DFT results

Crystal & Symmetry & System & Functional & Remark & Result \\
\hline
TaIr & - & thin film exposing the (101) face, ~11 Å thick ({210} of the parent cubic lattice) & mBEEF & - & density of states within about 0.2 eV of the Fermi level 0.874 states/eV per atom \\
Nb$_2$In$_5$ & P4/mbm & - & PET-OMAD-S (machine-learned potential) & - & shear modulus (Hill average) 55.45 GPa; Young's modulus (Hill average) 139.6 GPa; elastic constant C11 166.3 GPa; elastic constant C12 58.28 GPa; elastic constant C13 50.39 GPa; elastic constant C33 221.1 GPa \\
CaScCuSe$_3$ & P2$_1$/m & neutral Sc-site vacancy (V$_\text{Sc}$), relative to the pure elements, supercell of 24 atoms & r2SCAN+D3(BJ) & - & formation energy 6.90 eV \\
Ta$_4$AlS$_8$ & F$\bar{4}$3m & Br at the S position (Br$_\text{S}$) (3-fold site), 12.5% Br-doped & DFT (r2SCAN) & - & density of states within about 0.4 eV of the Fermi level 0.149 states/eV per atom \\
Zr$_5$TaRu$_8$Ga$_2$ & P2/m & - & rev-vdW-DF2 & doubtful: it includes the strain energy of another functional's geometry & formation energy -0.61 eV per atom \\
Fr2Te3 & Cmc21 & - & DFT (PBEsol) & doubtful & hole mass (harmonic mean over directions) 0.531 m_e \\
AgAl & I4mm & neutral Ag vacancy (site 4 of 4), 24-atom cell & mBEEF & - & density of states within about 0.4 eV of the Fermi level 0.359 states/eV per atom \\
TiCoPtGa (100) surface & I$\bar{4}$m2 & 5.8 Å thick layer & SCAN+rVV10 & - & density of states within about 0.2 eV of the Fermi level 0.899 states/eV per atom \\
RhPtPd2Ga2 & - & (110) film, about 7 Å thick (on the ordered crystal's own axes), with Sn for the outermost Ga & hybrid DFT (HSE06) & - & calculated band gap 0.00 eV \\
Cu$_2$HgSiS$_2$Se$_2$ (110) surface & Fmm2 & 5.6 Å thick layer & PET-OMAD-S (machine-learned potential) & - & surface energy 0.35 J/m² \\
InGaTe$_5$ & Cmc2$_1$ & - & PET-OMAD-S+D3(BJ) (machine-learned potential) & - & bulk modulus 31 GPa \\
Hf$_6$CrPb$_2$ & P$\bar{6}$2m & - & OFR2 & - & density of states within about 0.4 eV of the Fermi level 0.823 states/eV per atom \\